With r2SCAN meta-GGA, we obtain for a Ta2Se contact to ZnSe(001) an interface energy per unit area of 0.12 J/m².
Calculations on amorphous Hf0.8B0.2O1.16N0.5 on GaN with dielectric-dependent PBE0 (remark: a learned potential made the glass) yield a calculated Eg,ins of 4.569 eV.
Calculations on the MgAl2O4(110)/Ga2AsP(100) [zincblende (110)] heterointerface with r²SCAN+rVV10 with HSE06 band edges yield a ΔEv (MgAl2O4 relative to Ga2AsP) of -3.87 eV and a ΔEc (MgAl2O4 relative to Ga2AsP) of 1.64 eV.
With r²SCAN+rVV10, we obtain for a film of NiSb(10-10) on NdRhO3(100) (remark: this method failed a lab check: work of separation) a work of separation (WoS) of 1.64 J/m².
Calculations on a film of Pd4Se(100) on GaF3(10-11) with r²SCAN+rVV10 with HSE06 band edges (remark: this method failed a lab check: a barrier's change between two metals on one substrate) yield an n-type Schottky barrier height of 2.86 eV and a p-type Schottky barrier height of 4.90 eV.
Calculations on a ZnTe/AlAs1−xSbx (x = 0.8125) heterostructure, (110) orientation, at the in-plane lattice constant of GaSb with HSE06 + spin-orbit coupling (remark: this method failed a lab check: barrier for electrons) yield a ΔEc (AlAs0.1875Sb0.8125 relative to ZnTe) of -0.130 eV.
Calculations on a film of NiGe(001) on hexagonal GaN(11-20) with r²SCAN+rVV10 with HSE06 band edges (remark: this method failed a lab check: a barrier's change between two metals on one substrate) yield an n-type Schottky barrier height of 1.22 eV and a p-type Schottky barrier height of 1.97 eV.
With r²SCAN+rVV10, we obtain for Au(001) on YF3(111) (β-YF3 structure) (remark: this method failed a lab check: a work of adhesion's change between two substrates) an interfacial cleavage energy of 0.48 J/m², a work of adhesion (limited to the metal's work of cohesion) of 0.48 J/m² and a contact angle of 131 °.
Calculations on an a-SiO2/mostly crystalline HfO2 interface with a 75/25 Sn/Li mixed-oxide layer with r²SCAN with HSE06's opening (remark: a learned potential made the glass) yield a calculated energy gap of the slab of 3.790 eV.
With HSE06 + spin-orbit coupling, we obtain for In0.25Ga0.75Sb/In0.3125Al0.5625Ga0.125Sb on In0.25Ga0.75Sb(001) a ΔEc (In0.3125Al0.5625Ga0.125Sb relative to In0.25Ga0.75Sb) of 0.624 eV, a ΔEv (In0.25Ga0.75Sb relative to In0.3125Al0.5625Ga0.125Sb) of 0.215 eV, a calculated band gap of In0.25Ga0.75Sb of 0.320 eV and a calculated band gap of In0.3125Al0.5625Ga0.125Sb of 1.160 eV.
Calculations on Al(001) contact on As-terminated GaAs(001) with As replaced by Se at the interface (1.56×10¹⁴ atoms/cm²) with HSE06 hybrid DFT (remark: an idealized interface; the same calculation in r2SCAN failed its lab check on Si and Ge) yield an electron barrier height of 0.33 eV and a hole barrier height of 1.02 eV.
Calculations on the Si-on-Si0.75Ge0.25(001) heterojunction with N incorporated on an interfacial Ge or Si lattice site (1.66×10¹⁴ atoms/cm²) with r2SCAN meta-GGA (remark: another sort of site lies lower; the alloy is an ordered stand-in; a nearly equal site gives another shift) yield an energy to transfer the dopant from the Si0.75Ge0.25 interior to the interface of -0.01 eV, a solute segregation energy ΔE_seg referenced to a bulk-like site in Si of -0.12 eV, a partitioning energy (bulk Si minus bulk Si0.75Ge0.25) of 0.11 eV and a change in band lineup (Si minus Si0.75Ge0.25) of -0.05 eV.
With r²SCAN+rVV10, we obtain for a film of Se(10-10) on hexagonal CdSe(0001)A a work of separation (WoS) of 0.31 J/m², a shortest nearest-neighbour distance across the interface of 3.10 Å and an interface dipole Δ of -0.39 eV.
With HSE06 with r²SCAN's spin-orbit shift, we obtain for the 2D heterostructure phosphorene/MgAl2S4 a calculated band gap of MgAl2S4 of 3.018 eV and a calculated band gap of phosphorene of 1.554 eV.
With r²SCAN+rVV10, we obtain for Fm-3m ScS(100) on Cmc21 Cs2S3(010) (remark: this method failed a lab check: work of separation) a work of separation (WoS) of 0.64 J/m².
Calculations on a Ca contact to diamond(111) with r²SCAN with HSE06 band edges (remark: this method failed its lab check) yield an n-type Schottky barrier height of 4.00 eV and a p-type Schottky barrier height of 1.30 eV.
With r²SCAN+rVV10, we obtain for a film of LaMg(111) on BaMg2Sb2(0001) a shortest nearest-neighbour distance across the interface of 2.97 Å and an interface dipole Δ of -0.80 eV.
Calculations on the K2PdCl6(100)/Ba3In2O6(001) heterointerface with r²SCAN+rVV10 with HSE06 band edges yield a ΔEv (K2PdCl6 relative to Ba3In2O6) of -1.18 eV and a ΔEc (K2PdCl6 relative to Ba3In2O6) of -1.16 eV.
Calculations on a film of AlP(110) on CuInS2(110), lattice match 2 with r²SCAN+rVV10 yield an interfacial separation energy per unit area of 0.80 J/m², a smallest atom-to-atom distance between the two slabs of 2.17 Å and an interface dipole Δ of 0.01 eV.
Calculations on a film of PrH2(110) on Sr2Ta2O7(010) with r²SCAN+rVV10 (remark: this method failed a lab check: work of separation) yield a work of separation (WoS) of 1.66 J/m².
Calculations on a β-Al1.5In0.25Ga0.25O3/β-(AlxGa1−x)2O3 (x = 0.375) heterostructure, (010) orientation, at the in-plane lattice constant of β-Ga2O3 with a dielectric-dependent hybrid + spin-orbit coupling (remark: this method failed a lab check: barrier for holes) yield a ΔEv (β-Al1.5In0.25Ga0.25O3 relative to β-Al0.75Ga1.25O3) of -0.197 eV.
With HSE06 + spin-orbit coupling, we obtain for an AlP1−xSbx (x = 0.125)/Cd0.125Mg0.875S0.875Te0.125 heterostructure, (110) orientation, at the in-plane lattice constant of Ge (remark: this method failed a lab check: barrier for electrons) a ΔEc (Cd0.125Mg0.875S0.875Te0.125 relative to AlP0.875Sb0.125) of 0.232 eV.
With r²SCAN+rVV10, we obtain for the Al-ended Nb2AlC(0001) (211 MAX structure)–Cu(111) interface an interface distance d_int of 2.07 Å.
With r²SCAN with HSE06 band edges, we obtain for largely disordered Zn3Al deposited on HfO2, interfacial oxygen 4.5 nm⁻² (remark: a learned potential made the glass; doubtful) a p-type Schottky barrier height of 3.912 eV.
With r²SCAN+rVV10, we obtain for the Ti-ended Ti3SiC2(0001) (312 MAX structure)–AgMg(110) interface an interfacial cleavage energy of 3.13 J/m², a work of adhesion (limited to the metal's work of cohesion) of 2.18 J/m², a contact angle of 0 ° and an interface distance d_int of 2.48 Å.
Calculations on Rh on O-terminated diamond(110) with r2SCAN meta-GGA yield an interface energy per unit area of 2.81 J/m².
Calculations on Cl as an interstitial at the interface of Ge on Si(110) (0.8×10¹⁴ per cm²) with r2SCAN meta-GGA (remark: another sort of site lies lower) yield a solute segregation energy ΔE_seg referenced to a bulk-like site in Si of -0.24 eV and a solute segregation energy ΔE_seg referenced to a bulk-like site in Ge of -0.01 eV.
With r2SCAN meta-GGA, we obtain for a ZrSi2 contact to Si(001), with Ba segregated at the interface an interface energy per unit area of 1.02 J/m².
With r²SCAN+rVV10, we obtain for a film of InAs(110) on InGaAs2(100) [zincblende (110)], lattice match 3 an interfacial separation energy per unit area of 0.80 J/m², a smallest atom-to-atom distance between the two slabs of 2.45 Å and an interface dipole Δ of -0.20 eV.
Calculations on the Hf0.9Mg0.1O1.38N0.35/SiGe heterojunction with dielectric-dependent PBE0 (remark: a learned potential made the glass; this method failed its lab check) yield a calculated Eg,ins of 4.758 eV.
Calculations on a film of AlNbO4(110) on Cu2ZnGeS4(110) with r²SCAN+rVV10 yield a work of separation (WoS) of 0.88 J/m², a shortest nearest-neighbour distance across the interface of 1.94 Å and an interface dipole Δ of -0.08 eV.
Calculations on the SiB3(110)/InGaP2(100) [zincblende (110)] heterointerface with r²SCAN+rVV10 with HSE06 band edges yield a ΔEv (SiB3 relative to InGaP2) of -0.37 eV and a ΔEc (SiB3 relative to InGaP2) of 0.04 eV.